Simulation summary

At the DFT (PBE) level, 10H-SiC (P3m1) (+1.2% uniaxial strain along [1-100]) shows a strain energy of 2.115 meV/atom and a uniaxial normal stress (compression negative) of 5.434 GPa.
According to PBE+D3(BJ)+SOC, CdI2-type I<sub>2</sub>Mg (shear strain of +3.38% between the [1-100] and [11-20] directions) has a strain energy of 2.217 meV/atom and a shear stress of 0.630 GPa.